Calculated properties

r2SCAN meta-GGA gives MnCo3B4 (Pm) a heat of formation of -0.28 eV atom⁻¹.
derived from r2SCAN and from AFQMC on cohesion (with the RPA's size correction) gives BeGeN2 (Pna2_1) an AFQMC cohesive energy density of 0.556 eV/Å³.